According to r2SCAN on HSE06 geometries, Si on Y's site next to interstitial H in cubic Y2O3 [Ia-3] (charge +1, spin 1/2, on the Y site with 6 O at a mean 2.28 Å, about C1 symmetry, nucleus: Y with 6 O at 2.22 to 2.34 Å, 3.57 Å from the atom with the most spin) (remark: this charge is never the stable one; the isotropic part lacks core polarization) has an isotropic ⁸⁹Y hyperfine coupling a of -8.63 MHz and an axial ⁸⁹Y hyperfine coupling b (A∥ = a + 2b) of -0.65 MHz.